First-principles data

compound & space group & functional & total magnetic moment per atom [Bohr magnetons per atom] \\
\hline
CoSc$_{3}$Sn$_{2}$ & Pnma & r²SCAN & 0.00 \\
Ba$_{2}$O$_{6}$ReSr & R$\bar{3}$ & r²SCAN & 0.10 \\